When tetragonal AgBr4HgLi (space group I-4) is calculated with PBEsol0, the elastic constant C44 is 7.11 GPa, the highest zone-centre vibration of the computed cell is 320.1 cm⁻¹, the energy of mixing from Li2HgBr4 and Ag2HgBr4 in the I-4 structure is -0.013 meV/atom, the Poisson's ratio (Hill average) is 0.333, the longitudinal speed of sound in a polycrystal is 1.944 km/s and the transverse speed of sound in a polycrystal is 0.973 km/s.
When tetragonal AlMg4Sn (space group P4/mmm) is calculated with PET-MAD-S 1.6 (machine-learned potential), the bulk modulus is 42 GPa.
When a neutral Sc monovacancy (VSc) (site 3 of 3) in triclinic O2Sc5 (space group P-1) (28 atoms/cell) is calculated with MS-B86bl, the density of states within about 0.4 eV of the Fermi level is 0.949 states/eV per atom.
When CaCu5-type Ni5Yb is calculated with SOGGA (remark: 4f moments left out), the density of states within about 0.4 eV of the Fermi level is 1.461 states/eV per atom, the spin polarisation near the Fermi level is -36.08 % and the largest spin moment on one atom is 0.461 μB.
When tetragonal As4Cd2SiSn (space group I-42m) is calculated with PBEsol, the density of states within about 0.4 eV of the Fermi level is 0.155 states/eV per atom.
When Te substituting for Se (site 3 of 7) in Cd5Zn2Se7 (space group R3m) (1 in 21) is calculated with HSE06, the substitution energy is 0.31 eV.
We ran HSE06 on the (010) face of monoclinic Al2In3PSb4 (space group Cm) (8.8 Å thick) and found that its ionization energy is 5.16 eV.
When the (110) surface of CaYIr (space group F-43m) (16.6 Å film) is calculated with vdW-DF-cx, the electron affinity is 2.30 eV.
We ran PBEsol0 on Ir on the Ti site (IrTi) in LiNbO3-type magnesium titanium trioxide (space group R3c) (25% Ir substitution) and found that its net spin moment of the cell is 1 μB and its largest spin moment on one atom is 0.691 μB.
We ran DD-r²SCANH on Rb2NaCuF6 (space group Fm-3m) (remark: doubtful) and found that its computed widest gap near the Fermi level is 6.866 eV.
We ran optPBE-vdW on a (010) film of RuIrCo3 (about 7 Å thick (on the ordered crystal's own axes), with Rh for the outermost Co) and found that its work function is 5.36 eV.
We ran HSE12s on the (110) face of tetragonal Ni4Rh (space group I4/mmm) (5.4 Å thick) and found that its computed band gap is 0.00 eV.
We ran PET-OMAD-S (machine-learned potential) on a neutral Ir interstitial in Zr2Ir (space group I4/mcm) (24-atom cell, Zr-rich) and found that its defect formation energy is 2.29 eV.
When cubic MgPdPtZr (space group F-43m) is calculated with OFR2, the density of states within about 0.4 eV of the Fermi level is 0.599 states/eV per atom.
When the (311) surface of L12 Pt3Ag (space group Pm-3m) (5.9 Å film) is calculated with optB88-vdW, the work function is 5.11 eV.
When the (100) face of monoclinic Ge3SiTiW (space group C2) (6.3 Å thick) is calculated with PBEsol, the density of states within about 0.2 eV of the Fermi level is 0.708 states/eV per atom.
When Mg on the Ag site (Mg_Ag) in rhombohedral Ag3S3SeV (space group R3m) (1/12 substitution) is calculated with PBEsol, the substitution energy is -1.73 eV.
When a neutral Se vacancy (site 1 of 3) in Y6BiSe5 (space group C2/m) (36-atom cell) is calculated with r2SCAN, the density of states within about 0.4 eV of the Fermi level is 0.471 states/eV per atom.
We ran r2SCAN on La2ZnAg7 (space group Amm2) and found that its mean distance from Ag to its 5 nearest neighbours is 2.731 Å.
We ran r²SCAN+D3(BJ)-ATM on a neutral C monovacancy (VC) in hexagonal C2GaHf4Se (space group P-6m2) (32 atoms/cell) and found that its density of states within about 0.4 eV of the Fermi level is 0.309 states/eV per atom.
When Mn on the Fe site (MnFe) in tetragonal FeNiPt2 (space group P4/mmm) (1/8 substitution) is calculated with PBEsol, the substitution energy is -0.38 eV.
When the (100) face of monoclinic Al3Ga8 (space group C2/m) (8.5 Å thick) is calculated with PBEsol (remark: doubtful: the cells may differ in a second way, such as a distortion that only some of them made, so their differences needn't come from the stated change), the surface energy is 0.71 J/m2.
We ran optB88-vdW on Ta on the Ti site (TaTi) (site 1 of 2) in orthorhombic C3MoTi2 (space group Pnma) (1/16 substitution) and found that its density of states within about 0.4 eV of the Fermi level is 0.351 states/eV per atom.
We ran r2SCAN on the (10-10) surface of Hf3IrAl3Si2 (space group P-62m) (22.7 Å film) and found that its density of states within about 0.2 eV of the Fermi level is 0.525 states/eV per atom.